First-principles data

[r2SCAN meta-GGA] Sc4Ni2In3Si (P-62m): volume = 18.9 Å³ per atom
[r2SCAN meta-GGA] monoclinic In7Ge3 (P2/m): formation energy = 0.02 eV per atom
[r2SCAN+rVV10] rhombohedral Al2GeSiTe6 (R-3): volume = 29.2 Å³ per atom
[r2SCAN meta-GGA] orthorhombic HfScGe2N5 (Pnma): net magnetic moment = 0.00 μB per atom